First-principles data

amorphous SiO$_{2}$ with 4.1 OH/nm², inhibitor layer of FC6H4NH2 (bound by FC6H4NH2 + OH* → C6H5NF* + H2O), 1.45 nm² cell by ωB97M-V//r2SCAN+rVV10 (remark: r2SCAN+rVV10 missed its lab check on layers' densities and losses; one patch of a glass that a learned potential made; the full layer is unfavourable at 200 °C and 100 Pa; the slab has a lower form; this layer may not form) => saturation coverage, until sites run out or further molecules gain over 0.6 eV less than the first 3.4 molecules per nm²
gas-phase ion-pair formation e⁻ + RhCp(NMe3) → RhCp⁻ + NMe3⁺ + e⁻ by B2GP-PLYP-D3(BJ)//ωB97X-D3(BJ) (remark: not checked against measurements) => minimum energy thermochemically required for the reaction at 0 K 8.35 eV
splitting of surface-bound WCl into adsorbed tungsten and chlorine atoms on W(110) by RPBE//rev-vdW-DF2 (remark: this method puts whole depositions too far uphill) => surface reaction energy ΔE, each adsorbate in its own cell 0.32 eV
alpha-aluminium oxide, carbon-vacancy pair ($\mathrm{C_{Al}}$–$\mathrm{V_{O}}$), in its lowest form at each charge by r²SCAN (remark: not checked against measurements) => V$_{rel}$ (q = +1, E$_{F}$ = VBM) 1.3 Å3, relaxation volume for q = +1, E$_{F}$ at the CBM 9.3 Å3, strain derivative of the defect formation energy, dE_f/dε, for biaxial tension in the (001) plane, q = +1, E$_{F}$ at the VBM 161 meV/%, strain derivative of the defect formation energy for uniaxial stress along [100] (tensile strain positive), charge state +1, E$_{F}$ at the VBM, minimum over defect orientations 38 meV/%, maximum strain derivative of the defect formation energy over orientations, uniaxial tension along [100], charge state +1, Fermi level at the VBM 69 meV/%
Ag substituting for one W atom at a depth of 3.1 Å in Si-terminated tetragonal WSi$_{2}$(112) by BEEF-vdW on rescaled rev-vdW-DF2 geometries (remark: the same calculation in rev-vdW-DF2 missed its lab check on pure metals) => substitution energy E$_{sub}$ (Ag on the W site, elemental solid reference states) 2.90 eV, E$_{segr}$ from a like site at 5.1 Å depth to this site (negative if exothermic) -0.53 eV
YNi$_{2}$Si$_{2}$ (I4/mmm, no. 139), r2SCAN structure by LAK => Sharvin conductance per unit area through the (001) plane 0.773 ×10¹⁵ S/m², Sharvin conductance per unit area through the (100) plane 0.671 ×10¹⁵ S/m², Sharvin conductance per unit area through the (110) plane 0.638 ×10¹⁵ S/m², Sharvin conductance per unit area through the (101) plane 0.712 ×10¹⁵ S/m², Sharvin conductance per unit area through the (111) plane 0.666 ×10¹⁵ S/m²
monoclinic zirconium oxide, chromium atom occupying a zirconium lattice site ($\mathrm{Cr_{Zr}}$) by HSE => d$_{NN}$(Cr–O) at q = -1 1.92 Å, off-centre displacement of the Cr atom at charge -1 0.27 Å, d$_{NN}$(Cr–O) at q = -2 1.98 Å, off-centre displacement of the Cr atom at charge -2 0.50 Å
copper dialuminide (CuAl$_{2}$) (I4/mcm, no. 140), freestanding 1.84-nm-thick (110)-oriented thin film, 17 atomic layers, both faces Al-terminated and cut 1.35 Å above the next Al layer, with 4.9 H atoms/nm² adsorbed in an ordered layer on the top face, 300 K, current along [1-1-1] by RPBE on rescaled r2SCAN geometries (remark: not checked against measurements) => width-normalized ballistic conductance 16.5 G₀/nm, Sharvin conductance per unit area 0.683 ×10¹⁵ S/m², specific ballistic conductance (G/A) divided by its bulk value 0.703, conductivity normalised by its bulk value at the same constant τ 0.485, fraction of the adsorbate-free film's ballistic conductance along the same lattice direction 0.848